DFT results

HfO2(-111) (monoclinic, fluorinated, F coverage 18.3 nm⁻²), C atom (bonded to 2 H, N and C; C-N 1.46 Å, C-C 1.53 Å; one of 3 alike) of intact adsorbed Hf(NEtMe)4, coverage = 0.76/nm2 by r²SCAN on r²SCAN+rVV10 geometries (remark: the surface is metastable, as it has a lower form; a bond of the surface opens) → ground-state QTAIM charge of C 0.44 e, Bader charge on core-ionised C, counting the hole's positive charge -0.72 e, increase in the adsorbate's Bader electron population with the core hole (an overestimate of the charge transfer) 0.06, max–min spread in initial-state C 1s chemical shifts among like atoms 0.50 eV
4H-SiC, (F_i + Ge_Si) complex, 4H polytype, charge -1, on the Si site with 4 C at 1.88 to 1.89 Å, atom: C with 3 Si at 1.83 to 1.93 Å, 1 Ge at 1.98 Å and 1 F at 2.27 Å, 2.0 Å from the defect by r²SCAN → C Bader charge q (ground state) -2.40 e, defect-induced change in the Bader charge on carbon 0.37 e
amorphous Al2O3 with 7.2 F per nm², C atom (bonded to 2 O) of intact adsorbed CO2, coverage 0.90 per nm² by r²SCAN on r²SCAN+rVV10 geometries (remark: one small patch, and a learned potential made the glass; the surface is metastable, as it has a lower form) → ground-state QTAIM charge of C 2.25 e